Simulation summary

crystal & space group & system & method & remark & result \\
\hline
cyclo[C(CHC)CHCHCHCH] adsorbed on Ru(0001) precovered with 3.9 O per nm² & - & 1.02 nm² cell & rev-vdW-DF2 & this method missed its lab check on clean surfaces; the layer rearranges into a higher form than its reference, and a lower one may exist & formation energy with CH$_4$(g) and H$_2$(g) as reference states 6.22 eV; coverage-induced change in adsorption energy from the clean surface (positive if weaker) 0.67 eV \\
gas-phase dissociative ionization e⁻ + P(vinyl)2 → P(vinyl)⁺ (rearranged) + C2H3 + 2 e⁻ & - & - & CCSD(T)//ωB97X-D3(BJ) & not checked against measurements & reaction threshold energy from thermochemistry at 0 K 11.96 eV \\
ionizing collision of an electron with a free MnOBr molecule producing MnBr + O⁺ + 2e & - & - & PBE0-D3(BJ)//ωB97X-D3(BJ) & not checked against measurements & reaction threshold energy from thermochemistry at 0 K 17.75 eV \\
amorphous oxide with a metal composition of In:Ga:Zn = 5:1:6 & - & In atom (bonded to 6 O; 2.71 Å from the defect) at an O vacancy holding one H (charge +1; as H on metal; the missing O was bonded to 2 In and 2 Zn; nearest metals Zn at 2.2 Å, In at 2.2 Å, Zn at 2.6 Å, Zn at 2.6 Å and In at 2.7 Å) & r²SCAN & such values missed their lab check, which had only other elements; a learned potential made the glass; the sign means little, as η is near 1 & ¹¹⁵In quadrupolar coupling constant C_Q 278 MHz; EFG asymmetry parameter η 0.93 \\
reactant complex of the gas-phase ligand exchange Si(CH3)3(N(CH3)2) + BH3 → SiH(CH3)3 + BH2N(CH3)2 & - & singlet & ωB97X-D3(BJ) & - & d(B–N) for the bond formed by the reaction 1.64 Å; MBO(B–N) for the bond formed during the reaction 0.69 \\
aluminum- and titanium-doped Pca2_1 Hf$_{0.5}$Zr$_{0.5}$O$_2$ with the two dopants on 12.5% and 6.25% of the cation sites respectively and 3.12% of the O sites vacant for charge compensation & - & stress-free, one quasi-random Hf13Zr13Al4Ti2O62 cell & r²SCAN & not checked against measurements; a more distorted form of the stress-free polar phase is lower & cell parameter a 5.285 Å; unit-cell parameter b 4.980 Å; c-axis lattice parameter 5.085 Å \\
gaseous ScH2(NH2) & - & name: amidodihydridoscandium & ωB97M-V without VV10//ωB97X-D3(BJ) & - & net dipole moment 2.11 D \\
H–I bond cleavage in adsorbed HI, leaving H* and I*, on RhAl(110) with mixed Al/Rh termination & - & - & harmonic transition-state theory on optB88-vdW//rev-vdW-DF2 & the same calculation in rev-vdW-DF2 missed its lab check on barriers; the saddle is mainly another motion than the bond's breaking & log₁₀ of the forward rate constant k$_f$ (s⁻¹) at 200 °C 12.1; log₁₀ of the forward rate constant k$_f$ (s⁻¹) at 300 °C 12.2; log₁₀ of the forward rate constant k$_f$ (s⁻¹) at 400 °C 12.2; log10(k$_{rev}$/s⁻¹) at 300 °C, per site at unit coverages -3.0; reactive sticking coefficient at 300 °C (log10) 0.0 \\
the aqueous cleavage of the Si-Ge bond of SiHF2-GeH3 (a cluster model of SiGe) by HF & - & 3 further explicit waters, etchant at 1 mol/L, associative path & PBE0-D3(BJ)/SMD//B3LYP-D4 & this method missed its lab check; the change with temperature is unreliable; ωB97M-V's barriers for Ge and SiGe are far above those from measured etch rates & lg(k/s⁻¹) per bond from Eyring theory at 80 °C and c(etchant) = 1 mol/L 1.7 \\
gas-phase reaction Sc(NHMe)3 → Sc(NHMe)2 + NHMe & - & - & a collision-limit estimate on CCSD(T)//PBE0-D3(BJ) & not checked against measurements & upper limit of log10 k∞ (k∞ in s⁻¹) at 200 °C -24.9; upper limit of log10 k∞ (k∞ in s⁻¹) at 300 °C -17.3; upper limit of log10 k∞ (k∞ in s⁻¹) at 400 °C -11.9 \\
gas-phase ion-pair formation e⁻ + NbMe3 → NbMe2⁺ + CH3⁻ + e⁻ & - & - & r²SCAN-D4//ωB97X-D3(BJ) & not checked against measurements & reaction threshold energy from thermochemistry at 0 K 9.38 eV \\
N-vacancy defect near the interface between Si$_4$O$_5$N$_2$ and Si(001) & - & 1.7 Å into the amorphous Si4O5N2 from interface 1, at a site bonded to 3 Si, Fermi level at the VBM of Si, against N2 molecules & r²SCAN & one site in one model; not converged with the cell's size; not checked against measurements & E$_{form}$(q = -1) 4.95 eV \\
low-density amorphous structure of InGaZnO$_4$ at 5.24 grams per cubic centimetre & - & O atom (bonded to 1 In, 1 Ga and 1 Zn at 1.82 to 2.09 Å) (the higher in coupling of 2 such), defect-free, quenched sample 5 & HSE06 on r²SCAN geometries & such values missed their lab check; a learned potential made the glass; the sign means little, as η is near 1 & electric quadrupole coupling constant C_Q of the O-17 nucleus 5.70 MHz \\
beta-Si3N4 & P63/m & Sb on Si's site, in its lowest form at each charge & HSE & not checked against measurements & transition level ε(+/-) measured from the VBM 2.90 eV; pressure coefficient of the (+1/-1) transition level relative to the valence band maximum -2 meV/GPa; rate of change with pressure of E$_C$ − E$_T$ for the (+1/-1) level 16 meV/GPa \\
α-Al2O3 & R-3c & Br on O's site, net spin 0 μB at charge +1 and 1 μB at charge 0 & HSE & one charge is never the lowest (negative U); from an extrapolated curve; such values missed their lab check & relaxation energy in charge state 0, from the equilibrium geometry of charge state +1 2.55 eV \\
GaN (gallium nitride) & P6$_3$mc, #186 & wurtzite structure, in tension along [10-10], other stresses relaxed & RPBE & - & true tensile stress at 20% strain 25.3 GPa \\
dissociative electron attachment to gas-phase CrO$_2$H$_2$ yielding CrO$_2$H⁻ + H & - & - & r²SCAN-D4//ωB97X-D3(BJ) & not checked against measurements; the double hybrid and the other functionals disagree & reaction threshold energy from thermochemistry at 0 K -0.45 eV \\
shorted thin-film capacitor of wurtzite-structured Al$_{0.67}$Sc$_{0.33}$N(0001) with Ti-terminated TiN(111) as top and bottom electrodes & - & 8 cation planes thick, ordered alloy with zigzag chains of the rarer cation, rock-salt TiN strained to fit the film, abrupt single-domain model, with 1 N added for each outermost cation at its top interface, polarized away from the top interface & PBEsol on r²SCAN+rVV10 geometries & the same calculation in HSE06 missed its lab check; the electrode is strained by up to 5.6%; an electrode reconstructed & electron Schottky barrier height with polarization pointing away from the interface 1.79 eV; n-type Schottky barrier with polarisation pointing towards the interface 1.34 eV; Schottky barrier for holes Φ$_{Bp}$ (P away from the contact) 0.96 eV; hole barrier height for polarization directed toward the interface 1.41 eV \\
Be-Ti co-doped wurtzite GaN with 16.7% Be and 16.7% Ti on the cation sites & - & stress-free, one quasi-random Ga32Be8Ti8N48 cell & HSE & not checked against measurements & square of the thickness-mode electromechanical coupling factor k$_t$ 3.3 % \\
amorphous In-Zn oxide (In:Zn = 5:1) & - & O atom (neighbours In at 2.17 Å (which has 6 O), In at 2.19 Å (5 O), In at 2.25 Å (5 O), In at 2.41 Å (6 O); 1.79 Å from the defect) at an O vacancy (charge +2; the missing O was bonded to 4 In; nearest metals In at 2.1 Å, In at 2.2 Å, In at 2.3 Å, In at 2.3 Å and In at 3.4 Å) & HSE06 ΔSCF on r²SCAN geometries & not checked against measurements; a learned potential made the glass; includes a lasting rearrangement of the glass; without the cell's charged background, about 0.2 eV higher per unit of positive charge & O 1s core-level shift (CLS) from the mean O binding energy in the pristine film 0.45 eV \\
interstitial H atom close to the interface of HfO$_2$/SiO$_2$ with Si$_{0.75}$Ge$_{0.25}$(001) pseudomorphically strained to Si & - & 0.4 Å into the Si0.75Ge0.25 from interface 4, the lower (001) face of Si0.75Ge0.25 against SiO2, bonded to 2 Si at charge +1, bonded to 1 Si at charge -1 & HSE & one site in one model & net spin moment, q = 0 1 μ_B; shortest interatomic distance from the H atom to a bonded neighbour, Si, charge state 0 1.482 Å; intrinsic atomic orbital (IAO) partial charge of H in charge state 0 -0.14 e; largest atomic Hirshfeld spin population, on Si, charge state 0 0.43 μ_B \\
zinc-blende Ge$_{0.5}$Si$_{0.5}$ & - & Si-site Ta ($\mathrm{Ta_{Si}}$), ordered model, charge +1, Ta relaxed off the site, like an interstitial beside a vacancy, no free-carrier scattering & HSE06 (partly with r²SCAN force constants) + T-matrix and Boltzmann transport & the same calculation in r2SCAN missed its lab check on dopants that give free carriers; from a small supercell, whose images affect the defect strongly; the real, disordered material conducts heat much less well & lattice thermal conductivity κ$_L$ (300 K, 1e17 defects/cm³) 131 W/mK; κ$_L$ at room temperature with 1 × 10¹⁸ defects/cm³ 119 W/mK; k$_L$ (300 K, defect conc. 1e19 cm⁻³) 75.9 W/mK; lattice thermal conductivity (LTC) with 1 × 10^20 defects/cm^3 at room temperature 29.5 W/mK \\
diamond cubic Si & Fd-3m & Al on Si's site next to Zn on Si's site, charge 0, spin 1/2, about Cs symmetry, nucleus: Al with 3 Si at 2.40 to 2.41 Å and 1 Zn at 2.88 Å, part of the defect, 4.02 Å from the atom with the most spin & DD-PBE0 on HSE06 geometries & the cell is far too small for this state & ²⁷Al nuclear quadrupole coupling constant (NQCC) 27.0 MHz; Voronoi spin population of the atom 0.013 electrons \\
ferroelectric orthorhombic zirconia & - & Ar in an interstitial position ($\mathrm{Ar_{i}}$) & HSE & the carriers may be the host's own; a lower state may be missing; a charge may not be stable; the host's gap may be too narrow; the guest may have taken a host atom's site; this method missed its lab check & transition level ε(4+/2+) measured from the VBM 0.62 eV; transition level ε(4+/2+) measured down from the CBM 4.91 eV \\